Simulation summary

compound  symmetry  case  theory  remark  result
YNb2Fe2  I4/mmm  neutral N interstitial, 25-atom cell  PBEsol  -  density of electronic states g(E) within roughly 0.4 eV on either side of the Fermi level 0.771 states/eV per atom
NbPtCu(112̄0)  P6̄m2, hexagonal  8.6 Å slab  PBEsol  -  surface energy γ 2.53 J/m²
InGa₂Te₄(101)  I4̄2m, tetragonal  10.9 Å slab  vdW-DF3-opt1  doubtful: it includes the strain energy of another functional's geometry  surface energy γ 0.36 J/m²
CsRbC₂  Pnma, orthorhombic  neutral carbon vacancy defect (v_C), 32-atom cell, μi = μi(pure element)  HSE06  doubtful: it includes the strain energy of another functional's geometry  formation energy 3.43 eV
Ti₃AgS₆(112̄0)  R3̄, rhombohedral  11.7 Å slab  r2SCAN  -  density of electronic states g(E) within roughly 0.2 eV on either side of the Fermi level 0.400 states/eV per atom
MgZn2S3  P31m  As substituting for S (next to 4 Zn), 1 in 18  PBEsol  doubtful: the moment doesn't fit the electron count, so bands are partly filled on this k-mesh  total spin magnetic moment of the cell 0.762 μB; highest spin magnetic moment among all atomic sites 0.171 μB
Cd₂ZnS₂Te(112̄0)  P3m1, trigonal  8.3 Å slab  PBEsol  -  calculated direct band gap 1.363 eV
Ni₆AuIn₄Bi  P6̄m2, hexagonal  cadmium on the indium site (Cd_In) (site 2 of 3), 1-in-12 replacement  PET-OMat-S (machine-learned potential)  -  substitutional energy 0.49 eV
WAl₄  Cm, monoclinic  tin on the tungsten site (Sn_W) (11-fold site), 1-in-6 replacement  PBEsol  -  substitutional energy 2.10 eV
CuPd₇Ag₁₀  Cm, monoclinic  middle one of the dopant pairs  r2SCAN+SOC  doubtful: it includes the strain energy of another functional's geometry  pair interaction energy (negative = attractive) 0.067 eV
Ti₄Al₅  I4/mmm, tetragonal  neutral titanium-on-aluminum antisite defect (Ti_Al) (next to 8 Al and 4 Ti), 27-atom host supercell, Al-rich regime  PET-OMAD-S (machine-learned potential)  -  formation energy 1.78 eV
CsMnBiCl₆  P312, trigonal  neutral chlorine vacancy defect (v_Cl), 27-atom cell, μi = μi(pure element)  LDA  doubtful: it includes the strain energy of another functional's geometry  formation energy 3.10 eV
BaN₃Cl  P2₁/m, monoclinic  phosphorus on the nitrogen site (P_N) (3-fold site), 1-in-18 replacement  HSE06  -  length of lattice vector a 4.630 Å; b 5.631 Å; unit-cell parameter c 7.959 Å; mean distance between the dopant and the closest atom 1.574 Å; per-atom volume change ΔV/V0 3.623 %
BaCdBiF  P4/nmm, tetragonal  -  r2SCAN+D3(BJ)  -  CBM effective mass 0.18 m₀
Cd3Zn3S2Se4  Pm  -  r2SCAN  -  length of lattice vector a 7.104 Å; b 4.090 Å; unit-cell parameter c 10.13 Å
AuPd2InSn2  P-3m1  (11-20) surface, 6.8 Å film  r2SCAN+SOC  doubtful: it includes the strain energy of another functional's geometry  surface energy γ 0.68 J/m²
Si₃C₂Ge(100)  Pmn2₁, orthorhombic  6.2 Å slab  PBEsol  -  conduction band minimum below the vacuum level 4.68 eV
La₂Cu₂O₅(010)  Pbam, orthorhombic  20.8 Å slab  LDA  -  density of electronic states g(E) within roughly 0.2 eV on either side of the Fermi level 0.317 states/eV per atom
BaMnZnF6  P312  neutral Xe interstitial, 27-atom cell  PBEsol+SOC  -  total spin magnetic moment of the cell 15 μB; highest spin magnetic moment among all atomic sites 4.522 μB; maximum magnitude of the site-projected orbital moment 0.000 μB
Ca₂Mg₃Ga  R3̄m, rhombohedral  -  PET-OMat-S (machine-learned potential)  -  elastic tensor component C44 13.03 GPa; polycrystalline Poisson's ratio ν (Hill average) 0.293
CaMgAu4In2  R-3m  (11-20) surface, 7.1 Å film  r2SCAN  -  average nearest-neighbor distance 2.840 Å; slab thickness d between the centres of the outermost atoms 4.992 Å; minimum nearest-neighbour distance 2.714 Å
Cs₂GeCl₅Br  I4mm, tetragonal  -  MACE-MPA-0 (machine-learned potential)  -  average volume per atom 34.6 A^3/atom
cubic LaMn₇O₁₂  -  tin on the manganese site (Sn_Mn) (4-fold site), 1-in-14 replacement  PBEsol  -  density of electronic states g(E) within roughly 0.4 eV on either side of the Fermi level 0.419 states/eV per atom; spin polarisation of the electronic states near the Fermi level -17.83 %; total spin magnetic moment of the cell 50.15 μB; highest spin magnetic moment among all atomic sites 3.571 μB
Pt5Ni4  C2/m  (001) surface, 7.6 Å film  HISS  -  calculated VBM–CBM gap 0.00 eV
Ti₄GeN₂  Cmcm, orthorhombic  -  LDA  -  density of electronic states g(E) within roughly 0.4 eV on either side of the Fermi level 0.502 states/eV per atom
Hf₃SnTe₄  I4mm, tetragonal  -  r2SCAN+rVV10  -  volumetric mass density 9.155 g cm⁻³; average nearest-neighbor distance 2.944 Å; length of lattice vector a 5.330 Å; unit-cell parameter c 14.87 Å; average bond length from Hf to its 9 closest atoms 3.063 Å; average bond length from Sn to its 9 closest atoms 3.057 Å
Ti3VFe4  P4/mmm  (110) surface, 4.1 Å film  r2SCAN  doubtful  density of electronic states g(E) within roughly 0.2 eV on either side of the Fermi level 1.034 states/eV per atom; spin polarisation of the electronic states near the Fermi level -42.96 %; highest spin magnetic moment among all atomic sites 2.014 μB
NbCo₂  Fd3̄m, cubic  -  PBEsol+DMFT  -  max. long-lived d moment (PM state) 0.246 μB; max. instantaneous d moment 1.753 μB
GaPOS₃  P1, triclinic  -  PBEsol+D3  doubtful: it includes the strain energy of another functional's geometry  ΔHf -0.87 eV atom⁻¹
Se₁₈S₈I  P1, triclinic  close dopant pair  HSE06+D3(BJ)  -  calculated widest gap in the density of states around EF 1.901 eV; calculated gap between the highest occupied and lowest unoccupied levels 1.901 eV
Ti₄InGa  C2/m, monoclinic  -  SevenNet-0 (machine-learned potential)  doubtful: it relaxed to a cell whose proportions differ from the given one's by over 8%; without LO-TO splitting  highest Γ-point phonon frequency 225 1/cm
LiCdBO₃  P1̄, triclinic  -  r2SCAN+D4  -  calculated direct band gap 3.167 eV